At the RPBE level, a single Ir adatom at an A step (with a square microfacet) of Ru(0001) (remark: the same calculation in r2SCAN+rVV10 missed its lab check on metal adatoms) shows an adsorption energy at the step's foot, from the free atom (negative if bound) of -6.477 eV.